Calculations on a surface Zn atom (bonded to 4 O; 2.6 Å below the adsorbate-free surface's top heavy atom) beside the adsorbed product of the step O-ZrCl3* + H2O → O-ZrCl2(OH)* + HCl (earlier: ZrCl4 binds at O-H and loses Cl as HCl) on amorphous InGaZnO4 with 6.9 OH per nm² (coverage 0.86 per nm²) with HSE06 ΔSCF on r2SCAN+rVV10 geometries (remark: its lab check passed, but had no case like this; one small patch, and a learned potential made the glass; the surface is metastable, as it has a lower form; the product may have lower forms) yield a Zn 2p3/2 CLS relative to the substrate component of 0.02 eV.
Calculations on a Zn atom (bonded to 2 C, and to O of the surface) of intact adsorbed ZnEt2 on hydroxylated α-Al2O3(0001) slab carrying 15.3 bridging OH groups per square nanometer of surface (coverage 0.73 per nm²) with r2SCAN ΔSCF on r2SCAN+rVV10 geometries (remark: not checked against measurements) yield a core-level Zn 2p3/2 binding-energy shift (relative to Zn bonded to 2 C in gaseous ZnEt2) of -2.41 eV, an initial-state part of the Zn 2p3/2 shift (relative to Zn bonded to 2 C in gaseous ZnEt2) of -1.51 eV and a final-state (screening) part of the Zn 2p3/2 shift (relative to Zn bonded to 2 C in gaseous ZnEt2) of -0.90 eV.
With PBEsol ΔSCF on r2SCAN+rVV10 geometries, we obtain for a Zn atom (in CH3Zn; bonded to C, and to Co of the surface) of reacted ZnMe2 (split into CH3Zn (on Co) and CH3 (on Si)) on bare CoSi2(111), ending in a Si-Co-Si trilayer (coverage 0.91 per nm²) (remark: not checked against measurements; other products may be lower) a core-level Zn 2p3/2 binding-energy shift (relative to Zn bonded to 2 C in gaseous ZnMe2, after adding the adsorbate-free surface's work function) of -2.20 eV.
With r2SCAN ΔSCF on r2SCAN+rVV10 geometries, we obtain for a surface Zn atom (bonded to 3 O, and to Cl of the adsorbate; 0.1 Å above the adsorbate-free surface's top heavy atom; one of 4 alike) beside the adsorbed product of the step HfCl3* → HfCl2* + Cl* (earlier: HfCl4 dissociates at its bond to Cl) on bare wurtzite ZnO(10-10) (coverage 0.75 per nm²) (remark: its lab check passed, but had no case like this; the product may have lower forms) a Zn 2p3/2 CLS relative to the substrate component of 0.66 eV, a ΔBE_initial(Zn 2p3/2) vs. substrate peak of 0.55 eV and a screening component of the substrate-referenced zinc 2p3/2 binding-energy shift of 0.11 eV.
Calculations on a Zn atom (in C2H5Zn; bonded to C, and to 3 Ru of the surface) of the adsorbed product of the step ZnEt2 → ZnEt* + Et* on Ru(0001)-(2×2) with 0.25 ML of O in hcp sites (coverage 0.99 per nm²) with PBEsol ΔSCF on r2SCAN+rVV10 geometries (remark: not checked against measurements; the product may have lower forms) yield a core-level Zn 2p3/2 binding-energy shift (relative to Zn bonded to 2 C in gaseous ZnEt2, after adding the adsorbate-free surface's work function) of -2.00 eV.
With HSE06 ΔSCF on r2SCAN+rVV10 geometries, we obtain for a Zn atom (in CH3Zn; bonded to C, and to Si of the surface) of reacted ZnMe2 (split into CH3Zn (on Si) and CH3 (on Si)) on Si(100)-(2×1) with two H atoms per dimer, one at each end (coverage 0.85 per nm²) (remark: not checked against measurements; other products may be lower) a core-level Zn 2p3/2 binding-energy shift (relative to Zn bonded to 2 C in gaseous ZnMe2) of -1.35 eV.
With PBEsol ΔSCF on r2SCAN+rVV10 geometries, we obtain for a Zn atom (bonded to 2 C, and to 4 Mo of the surface) of intact adsorbed ZnEt2 on bare Mo(110) (coverage 0.89 per nm²) (remark: not checked against measurements; at best metastable, as a reacted form is lower) a core-level Zn 2p3/2 binding-energy shift (relative to Zn bonded to 2 C in gaseous ZnEt2, after adding the adsorbate-free surface's work function) of -2.43 eV.
Calculations on a Zn atom (bonded to 3 Ir of the surface) of the adsorbed product of the step ZnEt* → Zn* + Et* (earlier: ZnEt2 dissociates at its bond to Et) on bare Ir(111) slab (coverage 0.98 per nm²) with RPBE ΔSCF on r2SCAN+rVV10 geometries (remark: not checked against measurements; the product may have lower forms) yield a core-level Zn 2p3/2 binding-energy shift (relative to Zn bonded to 2 C in gaseous ZnEt2, after adding the adsorbate-free surface's work function) of -1.82 eV.